## NaCu3Mn4O12 (Im-3), (100) surface
DFT-r2SCAN results
surface energy: 1.4 J/m2

## InSe₂ (C2/m, No. 12)
r²SCAN+rVV10 results
exfoliation energy: 17.8 meV/Å²
depth of a free layer's highest filled level below the vacuum's: 5.90 eV
net moment of a free layer: 0 μB per nm²
calculated excess of a free layer's least direct gap over its band gap: 0.25 eV
calculated excess of a free layer's band gap over the crystal's: 0.39 eV

## NaGd2Os5Si5 (P4/nmm)
DFT-r2SCAN results
remark: the magnetic order is undecided
net magnetic moment: 1.1 μB/atom

## CsRb₂SeF(111) surface (Pna2₁, No. 33)
DFT-r2SCAN results
surface energy: 0.3 J/m2

## Sr₃PtHf₂O₉ (Cmcm, No. 63)
DFT-r2SCAN results
bulk modulus: 149 GPa

## Ru₃Pt₂(0001) surface (R3m, No. 160)
DFT-r2SCAN results
surface energy: 1.2 J/m2

## Zr₆ON₂(102) surface (Pnnm, No. 58)
DFT-r2SCAN results
work function: 2.9 eV

## Eu₃(BO₃)₂ (C2/c, No. 15)
DFT-r2SCAN results
density: 6.43 g/cm³
energy above competing phases: 4 meV/atom
cohesive energy: 6.32 eV/atom
observed: Eu3(BO3)2 (rhombohedral, R-3c): density 6.31 g/cm³ (single crystal)